| formula | space group | system | functional | remark | surface energy [J/m²] |
|---|---|---|---|---|---|
| PbTiO3(013) | Amm2 | - | r²SCAN | - | 0.86 |
| tetragonal Pb3O4(100) | - | - | r²SCAN | - | 0.32 |
| Ti3V2Ge3(10-11) | P6_3/mcm | - | r²SCAN | - | 2.20 |
| Sb5Se5S2 | C2/m | (101) surface | r²SCAN | - | 0.15 |
| Zr2InC MAX phase | P63/mmc | (0001) surface | r²SCAN | - | 1.74 |
| Nb2InC MAX phase(10-12) | P6_3/mmc | - | r²SCAN | - | 2.06 |
| CaV2O6(20-1) | C2/m | - | r²SCAN | - | 0.62 |
| Ni31Si12 | P321 | (01-12) surface, no spin | GGA-PBEsol | - | 2.36 |
| TiNbAlC | P-3m1 | (10-10) surface | r²SCAN | - | 2.14 |
| Ba3RuO6(001) | P2_1/c | - | r2SCAN+rVV10 | - | 0.77 |
| YCo3B2(11-22) | P6/mmm | no spin | RPBE | - | 2.08 |
| SrZn4Te5(10-11) | P3m1 | - | r2SCAN+rVV10 | perhaps lowered by a distortion | 0.31 |